Pt4Pd3Al (C2/m), point defect Zn_Al, 1 out of 4 / HSE06 / substitution energy 1.62 eV
Zr5NiSb3 (P63/mcm), point defect Ta_Zr (8-fold site), 1 out of 20 / HSE06 / substitution energy 1.14 eV